Calculated properties

| Crystal | Space group | Theory | mn* parallel to the (001) plane [mₑ] | Electron effective mass me* along the c direction [mₑ] |
|---|---|---|---|---|
| IrScF₆ | R3̄, #148 | r²SCAN | 1.6 | 1.4 |